Simulation summary

crystal; system; functional; remark; result
amorphous HfO2 with 6.7 OH per nm²; "reaction Hf(NMe2)4 → HfC8H24N4(H)* (in which the surface's O-H bond parts, with what it took from the surface in brackets; Hf(NMe2)4 = tetrakis(dimethylamido)hafnium) at a full inhibitor layer of p-toluidine (bound by toluidine + OH* → C7H8N* + H2O; 4.2 per nm²), 1.19 nm² cell"; rev-vdW-DF2//r2SCAN+rVV10; "not checked against measurements; a higher saddle may lie on the way; one patch of a glass that a learned potential made"; "saddle-point energy relative to the isolated reactants 2.56 eV; activation barrier from the adsorbed state 3.15 eV"
bare Ru(10-10); "reaction [C6H5N]H* + Ru(EtCp)2 → [C6H5N]Ru(EtCp)* + EtCpH (Ru(EtCp)2 = bis(ethylcyclopentadienyl)ruthenium) at a full inhibitor layer of aniline (bound by aniline → C6H6N* + ½ H2; 3.3 per nm²), 0.92 nm² cell"; r2SCAN+rVV10; "not checked against measurements; a spectator ligand has slipped on or left its metal; an unconfirmed saddle; r2SCAN+rVV10's magnetism here may be an artefact"; saddle-point energy relative to the isolated reactants 2.42 eV